Formula, Case, Functional, Remark, Result
WH + O⁻ channel of DEA to gaseous W(O)H, -, r2SCAN-D4//ωB97X-D3(BJ), not checked against measurements, thermochemical threshold Eth(0 K) 5.73 eV
SiO2 on a Si(001) substrate, "Si dangling bond (backed by three Si, a model of the Pb1 centre) near the interface, 0.6 Å into the Si from interface 2, total charge 0, reaction: Si-H + H2O → Si-OH + H2", HISS + transition-state theory with a kT/h prefactor, one path at one site in one model; not checked against measurements, "order of magnitude, log10(k/s⁻¹), of the forward rate with zero-point vibrational energy correction at 125 °C -5.5; order of magnitude, log10(k/s⁻¹), of the forward rate with zero-point vibrational energy correction at 400 °C 2.2"
hydrolysis of the Si–N bond in the silicon nitride cluster model Si(OH)3-NH2 by water in aqueous solution, "extra explicit H2O: 3, medium: pure water, mechanism: associative", PBE0-D3(BJ)/SMD//B3LYP-D4, this method missed its lab check; the change with temperature is unreliable; ωB97M-V's Si-N barriers are far below those from measured etch rates, "log₁₀(k_TST/s⁻¹) per bond (pure H₂O, 80 °C) 4.5; log₁₀(k_TST/s⁻¹) per bond (pure H₂O, 160 °C) 4.4"
gaseous CoI2⁺, "quintet, cation of: cobalt diiodide", ωB97X-D3(BJ), a ground state's spin is unsure, ZPE correction 0.031 eV